First-principles data

Task: estimate the r2SCAN+D3(BJ) result for C₆H₈As₂ in P2₁/c (under an applied pressure of 8 GPa).
Answer: mean electron mass 0.53 m_e

Task: estimate the DFT-PBEsol result for CsMnBr₃ in P6₃/mmc (remark: not the ground state).
Answer: mean electron mass 1.34 m_e

Q: What does rVV10 give for PbNi2Br6 in P-31m (remark: doubtful)?
A: The mean electron mass is 1.46 m_e.

Q: What does DFT (r2SCAN) give for MgPbZn₄Te₆ in P3m1?
A: The mean electron mass is 0.75 m_e.

Task: estimate the DFT (r2SCAN) result for NaLiWO₄ in I4̄ (remark: doubtful).
Answer: mean electron mass 2.21 m_e

Task: estimate the HISS result for CSe₂ in Pa3̄.
Answer: mean electron mass 1.54 m_e

Task: estimate the DFT (r2SCAN) result for PbZn₂STe₂ in Imm2 (remark: doubtful).
Answer: mean electron mass 0.75 m_e

Q: What does rev-vdW-DF2 give for WSBr₄ in P1̄ (under an applied pressure of 1 GPa)?
A: The mean electron mass is 2.22 m_e.

Task: estimate the DFT-PBEsol result for Nb₉AsO₂₅ in P4/n.
Answer: mean electron mass 0.95 m_e

Task: estimate the HSE03 result for MgIn2Se2Te2 in C2.
Answer: mean electron mass 0.18 m_e

Q: What does DFT (r2SCAN) give for SrSnF₆ in R3̄m?
A: The mean electron mass is 0.59 m_e.

Q: What does GLLB-SC give for 2H delafossite AgAlO₂ (+1.2% [112̄0]/[11̄00] shear strain)?
A: The mean electron mass is 0.53 m_e.